Simulation summary

When the band of the bend of OH bonded to Si (mixed with the motion of the slab's own bonds; Si-O stretch of OH bonded to Si; one mode per cell) at the reacting site after the step O-H* + SiH2I2 → O-SiH2I* + HI on amorphous SiO2 with 4.1 OH per nm² (1.5 nm² cell) is calculated with DFT (PBEsol) (remark: not checked against measurements; one small patch, and a learned potential made the glass; the product may have lower forms; rough, from few k-points), the infrared intensity (per cell, summed over both in-plane directions) is 47 km/mol.

We ran DFT (PBEsol) on the band of the C-H stretch of CH3 bonded to N (the lower in wavenumber of 2 such; 2 modes per cell) at the reacting site after the step N-H* + SiMe3(NMe2) → N-SiMe2(NMe2)* + CH4 on β-Si3N4(0001) with 6.0 NH2 and 6.0 NH per nm² (1.5 nm² cell) (remark: not checked against measurements; the product may have lower forms) and found that its infrared intensity (per cell, field normal to the surface) is 110 km/mol.

When the band of the scissor of NH2 bonded to Al and Hf (one mode per cell) at the reacting site after the step N-H* + Hf(NMe2)4 → N-Hf(NMe2)3* + HNMe2 on (10-10) surface of AlN with one NH2 group bonded to each outermost aluminum and one hydrogen atom to each outermost nitrogen (cell covering 0.9 square nanometres) is calculated with rev-vdW-DF2 (remark: not checked against measurements; the product may have lower forms), the infrared intensity (per cell, field normal to the surface) is 1.2 km/mol.

When the band of the antisymmetric C-H stretch of CH3 bonded to N (the lower in wavenumber of 2 such; one mode per cell) at the reacting site after the step SiMe3(NMe2) → SiMe3* + NMe2* on clean monoclinic HfO2(-111) surface (cell covering 1.3 square nanometres) is calculated with rev-vdW-DF2 (remark: not checked against measurements; the product may have lower forms), the infrared intensity (per cell, field normal to the surface) is 16 km/mol.

When the band of the antisymmetric C-H stretch of CH3 bonded to N (the lower in wavenumber of 2 such; 5 modes per cell) at the reacting site after the step Si-H* + Hf(NEtMe)4 → Si-Hf(NEtMe)3* + HNEtMe on Si(100)-(2×1), with one H on each dimer atom (1.2 nm² cell) is calculated with DFT (PBEsol) (remark: not checked against measurements; the product may have lower forms; rough, from few k-points), the infrared intensity (per cell, summed over both in-plane directions) is 180 km/mol.

We ran r²SCAN+rVV10 on the band of the Ru-C stretch of CH2 bonded to C and three Ru (mixed with the skeletal bend at Ru bonded to C and 9 Ru; one mode per cell) at the reacting site before the step Et* + H* → C2H6 (earlier: C2H6 dissociates at a bond to H) on pristine Ru(0001) slab (cell covering 1.0 square nanometres) (remark: not checked against measurements) and found that its infrared intensity (per cell, field normal to the surface) is 0.1 km/mol.

We ran r²SCAN+rVV10 on the band of the bend of AsH bonded to Al and C (the higher in wavenumber of 2 such; one mode per cell) at the reacting site after the step AsH2C(CH3)3(g) → AsHC(CH3)3* + H* (at two bonded surface atoms (bare Al and bare As)) on clean AlAs(110) (cell covering 1.4 square nanometres) (remark: not checked against measurements; the product may have lower forms) and found that its infrared intensity (per cell, field normal to the surface) is 4.8 km/mol.

When the band of the bend of OH bonded to two Zn (the highest in wavenumber of 3 such; one mode per cell) on amorphous InGaZnO4 surface carrying 6.9 × 10¹⁴ OH/cm² (cell covering 1.2 square nanometres) is calculated with r²SCAN+rVV10 (remark: not checked against measurements; one small patch, and a learned potential made the glass), the infrared intensity (per cell, field normal to the surface) is 2.2 km/mol.

When the band of the symmetric As-H stretch of AsH2 bonded to Si (one mode per cell) at the reacting site after the step AsH3(g) → AsH2* + H* (at the two atoms of one dimer (bare Si and bare Si)) on clean Si0.5Ge0.5(001)-2×1 (cell covering 2.5 square nanometres) is calculated with r²SCAN+rVV10 (remark: not checked against measurements; this method's intensities are noisy on Si and Ge, and weak ones by twofold or more; the product may have lower forms), the infrared intensity (per cell, field normal to the surface) is 0.1 km/mol.

When the band of the O-H stretch of hydrogen-bonded OH bonded to two Al (one mode per cell) at the reacting site before the step O-H* + SiMe3(NMe2) → O-SiMe3* + HNMe2 on hydroxylated α-Al2O3(0001) with a bridging OH density of 15.3 nm⁻² (cell covering 1.4 square nanometres) is calculated with DFT (PBEsol) (remark: not checked against measurements), the infrared intensity (per cell, field normal to the surface) is 0.2 km/mol.

When the band of the scissor of SH2 bonded to Zn (4 modes per cell) on zinc-blende ZnS(110), with one H2S for each top Zn, a third of them split into SH and H (1.2 nm² cell) is calculated with DFT (PBEsol) (remark: not checked against measurements; rough, from few k-points), the infrared intensity (per cell, summed over both in-plane directions) is 380 km/mol.

We ran DFT (PBEsol) on the band of the antisymmetric deformation of SiH3 bonded to Si (2 modes per cell) at the reacting site after the step SiH4(g) → SiH3* + H* (at the two atoms of one dimer (bare Si and bare Si)) on clean Si0.25Ge0.75(001)-2×1 (cell covering 2.5 square nanometres) (remark: not checked against measurements; the product may have lower forms) and found that its infrared intensity (per cell, field normal to the surface) is 2.7 km/mol.

When the band of the N-H stretch of NH bonded to three Ga (one mode per cell) at the reacting site after the step H2O(g) → OH* + H* (at two bonded surface atoms (bare Ga and bare N)) on clean GaN(10-10) (1.3 nm² cell) is calculated with r²SCAN+rVV10 (remark: not checked against measurements; the product may have lower forms), the infrared intensity (per cell, field normal to the surface) is 4.7 km/mol.

When the band of the in-plane vibration of H bonded to three Co (mixed with the up-and-down vibration of H bonded to three Co; the highest in wavenumber of 4 such; 6 modes per cell) on Co(0001), with a full layer of H in fcc hollows (cell covering 0.8 square nanometres) is calculated with DFT (PBEsol) (remark: not checked against measurements), the infrared intensity (per cell, field normal to the surface) is 0.0 km/mol.